Simulation summary

At the r2SCAN+rVV10 level, BaMn2P2 (space group I4/mmm) shows a net spin moment of 0.00 μB/atom. According to r²SCAN, potassium barium niobium oxide (K3BaNb4O12) (space group Im-3m) has an average volume per atom of 13.0 Å3/atom. According to r2SCAN+rVV10, vanadium molybdenum oxide (V4Mo3O19) (space group P21/m) (spin-unpolarized) has a ρ of 3.74 g/cc and a cohesive energy of 5.81 eV atom⁻¹. At the r2SCAN+rVV10 level, copper hafnium oxide (Cu2HfO4) (space group I41/a) shows a ρ of 8.80 g/cc, a ΔE vs. competing phases of 35 meV per atom and a cohesive energy of 5.84 eV atom⁻¹. At the r²SCAN level, strontium zirconium nitride (Sr4ZrN4) (space group P21/c) (spin-unpolarized) shows a formation enthalpy of -1.13 eV atom⁻¹. At the r²SCAN level, barium chromium ruthenium hydride (BaCrRuH7) (space group P42/mmc) shows a net spin moment of 0.30 μB/atom. According to r2SCAN+rVV10, magnesium tin oxide (Mg4SnO5) (space group I4/mmm) has a ρ of 4.47 g/cc, a ΔE vs. competing phases of 52 meV per atom and a cohesive energy of 5.16 eV atom⁻¹. At the AFQMC on cohesion (with the RPA's size correction) level, F2 O1 Si1 (space group Ama2) shows an E_coh (AFQMC) of 5.57 eV atom⁻¹ and a fraction of the cohesive energy due to electron correlation of 27 %.